Simulation summary

Within r2SCAN+U+rVV10 shifted to the HSE06 gap, Cs3LiCr2Br9 [P-3m1] is found to have a long-wavelength refractive index of 2.88, an electronic dielectric constant of 8.28, a 589 nm refractive index of 1.99, a long-wavelength birefringence of 1.498, a Δn(589 nm) of 1.013 and a direct absorption onset at α = 1 μm⁻¹ of 0.48 eV.